{"compound": "LaSn3/GaN(10-10)", "method": "r2SCAN with HSE06 band edges", "remark": "this method failed its lab check", "n-type Schottky barrier [eV]": 0.68, "p-type Schottky barrier [eV]": 2.47}
{"compound": "YB12/Si(111)", "method": "r2SCAN with HSE06 band edges", "remark": "this method failed its lab check", "n-type Schottky barrier [eV]": 0.24, "p-type Schottky barrier [eV]": 0.87}
{"compound": "RuO2 on GaP(001)", "method": "r2SCAN with HSE06 band edges", "remark": "this method failed a lab check: a barrier's change between two contacts on one III–V crystal; this method failed a lab check: a barrier's change between two nitrides or other such compounds on Si or Ge", "n-type Schottky barrier [eV]": 1.43, "p-type Schottky barrier [eV]": 0.80}
{"compound": "Fe(110)–Ca-terminated orthorhombic perovskite-structured CaZrO3(010) interface", "method": "r2SCAN+rVV10 with HSE06 band edges", "n-type Schottky barrier [eV]": 1.73}
{"compound": "ReO3 on GaN(000-1)", "method": "r2SCAN with HSE06 band edges", "remark": "this method failed its lab check", "n-type Schottky barrier [eV]": 2.90, "p-type Schottky barrier [eV]": 0.25}
{"compound": "Ta2Ni/β-Ga2O3(001)", "method": "r2SCAN with HSE06 band edges", "remark": "this method failed its lab check", "n-type Schottky barrier [eV]": -0.05, "p-type Schottky barrier [eV]": 4.24}
{"compound": "Ag(110)/Ca3AsN(100)", "method": "r2SCAN+rVV10 with HSE06 band edges", "remark": "this method failed a lab check: a barrier's change between two metals on one substrate", "n-type Schottky barrier [eV]": 1.19, "p-type Schottky barrier [eV]": 0.44}
{"compound": "PdSi on GaSb(110)", "method": "r2SCAN with HSE06 band edges", "remark": "this method failed a lab check: a barrier's change between two contacts on one III–V crystal; this method failed a lab check: a barrier's change between two nitrides or other such compounds on Si or Ge", "n-type Schottky barrier [eV]": 0.32, "p-type Schottky barrier [eV]": 0.22}
{"compound": "PtAl2/Si(111)", "method": "r2SCAN with HSE06 band edges", "remark": "this method failed its lab check", "n-type Schottky barrier [eV]": 0.76, "p-type Schottky barrier [eV]": 0.36}
{"compound": "PrH2(111)/HfSiO4(100)", "method": "r2SCAN+rVV10 with HSE06 band edges", "remark": "this method failed a lab check: a barrier's change between two metals on one substrate; 4f levels left out", "n-type Schottky barrier [eV]": 1.22, "p-type Schottky barrier [eV]": 6.07}
{"compound": "TaSi2(10-10)/HfSe3(001)", "method": "r2SCAN+rVV10 with HSE06 band edges", "remark": "this method failed a lab check: a barrier's change between two metals on one substrate", "n-type Schottky barrier [eV]": 0.22, "p-type Schottky barrier [eV]": 0.61}
{"compound": "PtSi(011)/BaWO4(101)", "method": "r2SCAN+rVV10 with HSE06 band edges", "remark": "this method failed a lab check: a barrier's change between two metals on one substrate", "n-type Schottky barrier [eV]": 1.16, "p-type Schottky barrier [eV]": 5.05}
{"compound": "ScGa2/CdS(0001)", "method": "r2SCAN with HSE06 band edges", "remark": "this method failed its lab check", "n-type Schottky barrier [eV]": -0.35, "p-type Schottky barrier [eV]": 2.51}
{"compound": "TaSe3(001)/Y3Al5O12(110)", "method": "r2SCAN+rVV10 with HSE06 band edges", "remark": "this method failed a lab check: a barrier's change between two metals on one substrate", "n-type Schottky barrier [eV]": 3.28, "p-type Schottky barrier [eV]": 2.96}
{"compound": "Cd(0001)/single-layer MoSe2 junction", "method": "r2SCAN+rVV10 with HSE06 band edges", "remark": "this method failed a lab check: a barrier's change between two contacts, against spectra", "n-type Schottky barrier [eV]": 0.37, "p-type Schottky barrier [eV]": 1.435}
{"compound": "YP(100)/hexagonal BN(0001)", "method": "r2SCAN+rVV10 with HSE06 band edges", "remark": "this method failed a lab check: a barrier's change between two metals on one substrate", "n-type Schottky barrier [eV]": 2.58, "p-type Schottky barrier [eV]": 2.93}